## MnMo$_3$S$_8$ in R$\bar{3}$m
r2SCAN+rVV10 results
remark: doubtful: the cell and its end members may not have kept one structure
mixing energy relative to MnS$_2$ and MoS$_2$ in the R$\bar{3}$m structure: 56.19 meV per atom

## manganese tetrathiomolybdate in P2/m
TM results
remark: doubtful: it includes the strain energy of another functional's geometry
mixing energy relative to MnS$_2$ and MoS$_2$ in the R$\bar{3}$m structure: 105.0 meV per atom